Relaxed structures from a DFT study of these cases, among others:
- the reaction NH2(surface) + HF(g) → F(surface) + NH3(g) on AlN(10-10), with one NH2 on each top Al and one H on each top N, after replacing 1.1 NH2 per nm² by F
- the reaction NH2(surface) + 1/2 F2(g) → F(surface) + 1/2 N2(g) + H2(g) on AlN(10-10), with one NH2 on each top Al and one H on each top N, after replacing 1.1 NH2 per nm² by F
- the reaction NH2(surface) + HF(g) → F(surface) + NH3(g) on AlN(10-10), with one NH2 on each top Al and one H on each top N, after replacing 2.2 NH2 per nm² by F
- the reaction NH2(surface) + 1/2 F2(g) → F(surface) + 1/2 N2(g) + H2(g) on AlN(10-10), with one NH2 on each top Al and one H on each top N, after replacing 2.2 NH2 per nm² by F
- the reaction NH2(surface) + HF(g) → F(surface) + NH3(g) on AlN(10-10), with one NH2 on each top Al and one H on each top N, after replacing 4.3 NH2 per nm² by F
- the reaction NH2(surface) + 1/2 F2(g) → F(surface) + 1/2 N2(g) + H2(g) on AlN(10-10), with one NH2 on each top Al and one H on each top N, after replacing 4.3 NH2 per nm² by F
- the removal of one surface atom as AlF3(g) on AlN(10-10), with one NH2 on each top Al and one H on each top N, after replacing 4.3 NH2 per nm² by F
- the reaction NH2(surface) + HF(g) → F(surface) + NH3(g) on AlN(10-10), with one NH2 on each top Al and one H on each top N, after replacing 6.5 NH2 per nm² by F

They can include metastable forms and reference structures, such as a clean host or a free molecule. Learned potentials proposed many of the starting structures, and made any amorphous part.

The surface at one coverage (Al48FH34N59), relaxed in r2SCAN+rVV10 with the first 72 atoms held:
142
Lattice="10.556 0 0 -4.6852 8.7729 0 0 0 34" pbc="T T F"
H 1.182 0.505 2
H 3.919 1.971 2
H 6.657 3.428 2
H -1.161 4.895 2
H 1.577 6.352 2
H 4.315 7.818 2
H 2.739 0.37 2.476
H 5.476 1.83 2.475
H 8.215 3.294 2.476
H 0.396 4.754 2.475
H 3.135 6.218 2.476
H 5.872 7.679 2.476
N 1.778 0.233 2.77
N 4.515 1.695 2.77
N 7.253 3.156 2.77
N -0.566 4.62 2.77
N 2.173 6.081 2.771
N 4.91 7.544 2.77
H 8.093 1.277 3.665
H 0.274 2.738 3.665
H 3.012 4.201 3.665
H 5.75 5.662 3.665
H -2.068 7.125 3.665
H 0.67 8.586 3.665
Al 1.391 0.721 4.49
Al 4.128 2.183 4.49
Al 6.866 3.645 4.49
Al -0.952 5.107 4.49
Al 1.786 6.569 4.49
Al 4.524 8.031 4.49
N 8.298 0.921 4.607
N 0.48 2.384 4.607
N 3.218 3.846 4.607
N 5.956 5.308 4.607
N -1.863 6.77 4.607
N 0.875 8.232 4.607
N 3.023 0.95 5.423
N 5.761 2.412 5.423
N -2.057 3.875 5.423
N 0.681 5.337 5.423
N 3.418 6.799 5.423
N -4.4 8.261 5.423
Al 6.633 0.752 5.457
Al 9.371 2.214 5.457
Al 1.553 3.676 5.457
Al 4.29 5.138 5.457
Al 7.028 6.6 5.457
Al -0.79 8.062 5.457
Al 0.003 0.001 7.213
N 6.924 0.212 7.232
Al 2.741 1.463 7.213
N -0.894 1.674 7.232
Al 5.479 2.925 7.213
N 1.843 3.136 7.232
Al -2.339 4.387 7.213
N 4.581 4.598 7.232
Al 0.398 5.849 7.213
N -3.237 6.06 7.232
Al 3.136 7.311 7.213
N -0.499 7.522 7.232
Al 5.278 0.001 8.131
N 1.648 0.213 8.116
Al 8.016 1.463 8.131
N 4.386 1.676 8.116
Al 0.198 2.925 8.131
N 7.124 3.138 8.116
Al 2.936 4.387 8.131
N -0.694 4.6 8.116
Al 5.673 5.849 8.131
N 2.043 6.062 8.116
Al -2.145 7.311 8.131
N 4.781 7.524 8.116
Al 1.371 0.73 9.907
N 8.293 0.944 9.918
Al 4.107 2.194 9.907
N 0.479 2.406 9.919
Al 6.845 3.657 9.906
N 3.214 3.869 9.922
Al -0.973 5.12 9.906
N 5.952 5.331 9.921
Al 1.765 6.578 9.907
N -1.866 6.794 9.922
Al 4.503 8.042 9.905
N 0.871 8.253 9.919
Al 6.646 0.73 10.815
N 3.017 0.944 10.804
Al -1.167 2.196 10.812
N 5.754 2.406 10.807
Al 1.569 3.656 10.827
N -2.066 3.869 10.805
Al 4.308 5.117 10.825
N 0.672 5.329 10.805
Al -3.51 6.579 10.825
N 3.412 6.791 10.806
Al -0.773 8.042 10.828
N 6.146 8.251 10.803
Al -0.008 0.02 12.579
N 6.928 0.213 12.605
Al 2.722 1.482 12.583
N -0.892 1.677 12.597
Al 5.463 2.947 12.585
N 1.846 3.144 12.618
Al -2.351 4.41 12.583
N 4.589 4.606 12.618
Al 0.384 5.867 12.584
N -3.229 6.066 12.616
Al 3.117 7.326 12.581
N -0.487 7.528 12.618
N 1.656 0.182 13.418
N 4.39 1.656 13.427
N 7.138 3.109 13.435
N -0.684 4.571 13.43
N 2.048 6.039 13.43
N 4.781 7.508 13.436
Al 8.029 1.452 13.48
Al 0.214 2.896 13.549
Al 2.954 4.375 13.551
Al 5.695 5.836 13.551
Al -2.122 7.302 13.552
Al 0.612 8.763 13.553
H 1.429 0.589 14.341
H 4.179 1.996 14.373
H 6.928 3.457 14.38
H -0.891 4.901 14.38
H 1.851 6.415 14.369
H 4.625 7.84 14.391
F 8.318 0.998 15.085
N 0.498 2.28 15.229
N 3.286 3.885 15.274
N 6.079 5.341 15.262
N -1.745 6.814 15.272
N 1.031 8.294 15.27
H 4.237 3.967 15.614
H 7.03 5.499 15.578
H -0.781 6.861 15.581
H 1.918 8.648 15.614
H -0.262 1.992 15.83
H 1.299 2.55 15.78
H 2.667 4.139 16.032
H 5.458 5.535 16.036
H -2.324 7.12 16.043
H 0.356 8.446 16.008

The surface at one coverage (Al48F2H32N58), relaxed in r2SCAN+rVV10 with the first 72 atoms held:
140
Lattice="10.556 0 0 -4.6852 8.7729 0 0 0 34" pbc="T T F"
H 1.182 0.505 2
H 3.919 1.971 2
H 6.657 3.428 2
H -1.161 4.895 2
H 1.577 6.352 2
H 4.315 7.818 2
H 2.739 0.37 2.476
H 5.476 1.83 2.475
H 8.215 3.294 2.476
H 0.396 4.754 2.475
H 3.135 6.218 2.476
H 5.872 7.679 2.476
N 1.778 0.233 2.77
N 4.515 1.695 2.77
N 7.253 3.156 2.77
N -0.566 4.62 2.77
N 2.173 6.081 2.771
N 4.91 7.544 2.77
H 8.093 1.277 3.665
H 0.274 2.738 3.665
H 3.012 4.201 3.665
H 5.75 5.662 3.665
H -2.068 7.125 3.665
H 0.67 8.586 3.665
Al 1.391 0.721 4.49
Al 4.128 2.183 4.49
Al 6.866 3.645 4.49
Al -0.952 5.107 4.49
Al 1.786 6.569 4.49
Al 4.524 8.031 4.49
N 8.298 0.921 4.607
N 0.48 2.384 4.607
N 3.218 3.846 4.607
N 5.956 5.308 4.607
N -1.863 6.77 4.607
N 0.875 8.232 4.607
N 3.023 0.95 5.423
N 5.761 2.412 5.423
N -2.057 3.875 5.423
N 0.681 5.337 5.423
N 3.418 6.799 5.423
N -4.4 8.261 5.423
Al 6.633 0.752 5.457
Al 9.371 2.214 5.457
Al 1.553 3.676 5.457
Al 4.29 5.138 5.457
Al 7.028 6.6 5.457
Al -0.79 8.062 5.457
Al 0.003 0.001 7.213
N 6.924 0.212 7.232
Al 2.741 1.463 7.213
N -0.894 1.674 7.232
Al 5.479 2.925 7.213
N 1.843 3.136 7.232
Al -2.339 4.387 7.213
N 4.581 4.598 7.232
Al 0.398 5.849 7.213
N -3.237 6.06 7.232
Al 3.136 7.311 7.213
N -0.499 7.522 7.232
Al 5.278 0.001 8.131
N 1.648 0.213 8.116
Al 8.016 1.463 8.131
N 4.386 1.676 8.116
Al 0.198 2.925 8.131
N 7.124 3.138 8.116
Al 2.936 4.387 8.131
N -0.694 4.6 8.116
Al 5.673 5.849 8.131
N 2.043 6.062 8.116
Al -2.145 7.311 8.131
N 4.781 7.524 8.116
Al 1.37 0.733 9.906
N 8.293 0.943 9.92
Al 4.109 2.191 9.907
N 0.475 2.407 9.92
Al 6.845 3.656 9.906
N 3.215 3.867 9.918
Al -0.972 5.118 9.907
N 5.95 5.331 9.919
Al 1.764 6.583 9.907
N -1.865 6.793 9.92
Al 4.502 8.043 9.907
N 0.871 8.257 9.924
Al 6.65 0.731 10.83
N 3.013 0.942 10.804
Al 9.384 2.192 10.817
N 5.756 2.406 10.806
Al 1.57 3.659 10.817
N -2.066 3.867 10.806
Al 4.302 5.117 10.817
N 0.674 5.332 10.805
Al -3.51 6.582 10.814
N 3.411 6.793 10.809
Al -0.774 8.042 10.828
N -4.407 8.255 10.807
Al -0.01 0.018 12.585
N 6.935 0.219 12.624
Al 2.731 1.48 12.583
N -0.89 1.674 12.607
Al 5.458 2.94 12.584
N 1.849 3.139 12.603
Al -2.351 4.41 12.584
N 4.579 4.6 12.606
Al 0.385 5.873 12.586
N -3.237 6.065 12.603
Al 3.123 7.332 12.589
N -0.497 7.529 12.621
N 1.656 0.192 13.437
N 4.393 1.647 13.422
N 7.124 3.126 13.436
N -0.677 4.565 13.425
N 2.054 6.038 13.43
N 4.795 7.496 13.438
Al 0.212 2.915 13.487
Al 5.679 5.835 13.488
Al 8.036 1.453 13.557
Al 2.95 4.362 13.553
Al -2.129 7.283 13.552
Al 0.612 8.764 13.557
H 4.181 2.062 14.347
H 1.496 0.511 14.397
H 6.962 3.449 14.394
H -0.906 4.957 14.354
H 1.839 6.362 14.381
H 4.594 7.861 14.38
F 0.513 2.447 15.084
F 5.92 5.375 15.094
N 3.28 3.77 15.234
N -1.852 6.669 15.229
N 8.446 0.978 15.268
N 0.94 8.27 15.279
H 9.328 1.326 15.631
H 1.888 8.286 15.631
H 2.522 3.451 15.822
H 3.975 4.23 15.807
H -2.604 6.368 15.833
H -1.042 6.922 15.776
H 7.763 1.09 16.005
H 0.329 8.544 16.037

The surface at one coverage (Al48F4H28N56), relaxed in r2SCAN+rVV10 with the first 72 atoms held:
136
Lattice="10.556 0 0 -4.6852 8.7729 0 0 0 34" pbc="T T F"
H 1.182 0.505 2
H 3.919 1.971 2
H 6.657 3.428 2
H -1.161 4.895 2
H 1.577 6.352 2
H 4.315 7.818 2
H 2.739 0.37 2.476
H 5.476 1.83 2.475
H 8.215 3.294 2.476
H 0.396 4.754 2.475
H 3.135 6.218 2.476
H 5.872 7.679 2.476
N 1.778 0.233 2.77
N 4.515 1.695 2.77
N 7.253 3.156 2.77
N -0.566 4.62 2.77
N 2.173 6.081 2.771
N 4.91 7.544 2.77
H 8.093 1.277 3.665
H 0.274 2.738 3.665
H 3.012 4.201 3.665
H 5.75 5.662 3.665
H -2.068 7.125 3.665
H 0.67 8.586 3.665
Al 1.391 0.721 4.49
Al 4.128 2.183 4.49
Al 6.866 3.645 4.49
Al -0.952 5.107 4.49
Al 1.786 6.569 4.49
Al 4.524 8.031 4.49
N 8.298 0.921 4.607
N 0.48 2.384 4.607
N 3.218 3.846 4.607
N 5.956 5.308 4.607
N -1.863 6.77 4.607
N 0.875 8.232 4.607
N 3.023 0.95 5.423
N 5.761 2.412 5.423
N -2.057 3.875 5.423
N 0.681 5.337 5.423
N 3.418 6.799 5.423
N -4.4 8.261 5.423
Al 6.633 0.752 5.457
Al 9.371 2.214 5.457
Al 1.553 3.676 5.457
Al 4.29 5.138 5.457
Al 7.028 6.6 5.457
Al -0.79 8.062 5.457
Al 0.003 0.001 7.213
N 6.924 0.212 7.232
Al 2.741 1.463 7.213
N -0.894 1.674 7.232
Al 5.479 2.925 7.213
N 1.843 3.136 7.232
Al -2.339 4.387 7.213
N 4.581 4.598 7.232
Al 0.398 5.849 7.213
N -3.237 6.06 7.232
Al 3.136 7.311 7.213
N -0.499 7.522 7.232
Al 5.278 0.001 8.131
N 1.648 0.213 8.116
Al 8.016 1.463 8.131
N 4.386 1.676 8.116
Al 0.198 2.925 8.131
N 7.124 3.138 8.116
Al 2.936 4.387 8.131
N -0.694 4.6 8.116
Al 5.673 5.849 8.131
N 2.043 6.062 8.116
Al -2.145 7.311 8.131
N 4.781 7.524 8.116
Al 1.37 0.732 9.909
N 8.294 0.942 9.916
Al 4.108 2.194 9.909
N 0.476 2.406 9.918
Al 6.847 3.655 9.909
N 3.213 3.868 9.918
Al -0.972 5.118 9.909
N 5.952 5.329 9.916
Al 1.766 6.581 9.909
N -1.867 6.792 9.918
Al 4.504 8.041 9.91
N 0.871 8.255 9.918
Al 6.652 0.732 10.82
N 3.016 0.944 10.816
Al 9.383 2.191 10.82
N 5.752 2.404 10.807
Al 1.568 3.655 10.813
N -2.06 3.869 10.806
Al 4.309 5.119 10.82
N 0.674 5.331 10.816
Al 7.04 6.577 10.82
N 3.409 6.79 10.806
Al -0.775 8.042 10.813
N -4.403 8.255 10.806
Al 10.54 0.013 12.591
N 6.926 0.212 12.603
Al 2.728 1.484 12.598
N -0.893 1.674 12.603
Al 5.476 2.947 12.591
N 1.844 3.139 12.605
Al 8.197 4.4 12.591
N 4.583 4.598 12.603
Al 0.385 5.87 12.598
N -3.235 6.06 12.603
Al 3.133 7.333 12.591
N -0.499 7.525 12.605
N 7.141 3.102 13.421
N 4.799 7.489 13.421
N 1.658 0.191 13.451
N 4.397 1.654 13.451
Al 0.202 2.906 13.497
Al 2.95 4.374 13.497
N -0.684 4.577 13.451
N 2.054 6.04 13.451
Al -2.141 7.293 13.497
Al 0.608 8.761 13.497
Al 8.031 1.436 13.566
Al 5.689 5.823 13.566
H 1.482 0.502 14.412
H 4.236 1.973 14.412
H 6.925 3.509 14.351
H -0.86 4.889 14.412
H 1.894 6.36 14.412
H 4.582 7.895 14.35
F 0.439 2.408 15.078
F 3.233 3.901 15.079
F -1.903 6.795 15.078
F 0.89 8.287 15.078
N 8.367 0.814 15.228
N 6.025 5.2 15.228
H 7.612 0.487 15.816
H 9.066 1.259 15.808
H 5.269 4.875 15.817
H 6.724 5.646 15.808

The surface at one coverage (Al48F6H24N54), relaxed in r2SCAN+rVV10 with the first 72 atoms held:
132
Lattice="10.556 0 0 -4.6852 8.7729 0 0 0 34" pbc="T T F"
H 1.182 0.505 2
H 3.919 1.971 2
H 6.657 3.428 2
H -1.161 4.895 2
H 1.577 6.352 2
H 4.315 7.818 2
H 2.739 0.37 2.476
H 5.476 1.83 2.475
H 8.215 3.294 2.476
H 0.396 4.754 2.475
H 3.135 6.218 2.476
H 5.872 7.679 2.476
N 1.778 0.233 2.77
N 4.515 1.695 2.77
N 7.253 3.156 2.77
N -0.566 4.62 2.77
N 2.173 6.081 2.771
N 4.91 7.544 2.77
H 8.093 1.277 3.665
H 0.274 2.738 3.665
H 3.012 4.201 3.665
H 5.75 5.662 3.665
H -2.068 7.125 3.665
H 0.67 8.586 3.665
Al 1.391 0.721 4.49
Al 4.128 2.183 4.49
Al 6.866 3.645 4.49
Al -0.952 5.107 4.49
Al 1.786 6.569 4.49
Al 4.524 8.031 4.49
N 8.298 0.921 4.607
N 0.48 2.384 4.607
N 3.218 3.846 4.607
N 5.956 5.308 4.607
N -1.863 6.77 4.607
N 0.875 8.232 4.607
N 3.023 0.95 5.423
N 5.761 2.412 5.423
N -2.057 3.875 5.423
N 0.681 5.337 5.423
N 3.418 6.799 5.423
N -4.4 8.261 5.423
Al 6.633 0.752 5.457
Al 9.371 2.214 5.457
Al 1.553 3.676 5.457
Al 4.29 5.138 5.457
Al 7.028 6.6 5.457
Al -0.79 8.062 5.457
Al 0.003 0.001 7.213
N 6.924 0.212 7.232
Al 2.741 1.463 7.213
N -0.894 1.674 7.232
Al 5.479 2.925 7.213
N 1.843 3.136 7.232
Al -2.339 4.387 7.213
N 4.581 4.598 7.232
Al 0.398 5.849 7.213
N -3.237 6.06 7.232
Al 3.136 7.311 7.213
N -0.499 7.522 7.232
Al 5.278 0.001 8.131
N 1.648 0.213 8.116
Al 8.016 1.463 8.131
N 4.386 1.676 8.116
Al 0.198 2.925 8.131
N 7.124 3.138 8.116
Al 2.936 4.387 8.131
N -0.694 4.6 8.116
Al 5.673 5.849 8.131
N 2.043 6.062 8.116
Al -2.145 7.311 8.131
N 4.781 7.524 8.116
Al 1.371 0.731 9.911
N 8.294 0.942 9.915
Al 4.109 2.193 9.911
N 0.476 2.404 9.915
Al 6.846 3.655 9.911
N 3.214 3.867 9.915
Al -0.972 5.117 9.911
N 5.952 5.329 9.915
Al 1.766 6.579 9.911
N -1.866 6.791 9.915
Al 4.504 8.041 9.911
N 0.871 8.253 9.915
Al 6.649 0.729 10.812
N 3.017 0.943 10.817
Al -1.169 2.192 10.812
N 5.755 2.405 10.817
Al 1.569 3.654 10.812
N -2.063 3.867 10.817
Al 4.306 5.116 10.812
N 0.674 5.329 10.817
Al -3.512 6.578 10.812
N 3.412 6.791 10.817
Al -0.774 8.04 10.812
N -4.406 8.253 10.817
Al -0.008 0.017 12.604
N 6.926 0.21 12.594
Al 2.73 1.48 12.604
N -0.892 1.672 12.594
Al 5.468 2.942 12.604
N 1.846 3.134 12.594
Al -2.35 4.404 12.604
N 4.584 4.597 12.594
Al 0.387 5.866 12.604
N -3.235 6.059 12.594
Al 3.125 7.328 12.604
N -0.497 7.521 12.594
N 1.663 0.184 13.457
Al 8.029 1.439 13.507
N 4.4 1.646 13.457
Al 0.211 2.901 13.507
N 7.138 3.108 13.457
Al 2.949 4.364 13.507
N -0.68 4.57 13.457
Al 5.687 5.826 13.507
N 2.058 6.033 13.457
Al -2.131 7.288 13.507
N 4.795 7.495 13.457
Al 0.606 8.75 13.507
H 1.492 0.502 14.418
H 4.229 1.966 14.418
H 6.967 3.428 14.418
H -0.85 4.889 14.418
H 1.887 6.352 14.418
H 4.625 7.814 14.418
F 8.311 0.912 15.059
F 0.492 2.375 15.059
F 3.23 3.837 15.059
F 5.968 5.299 15.059
F -1.85 6.762 15.059
F 0.888 8.223 15.059
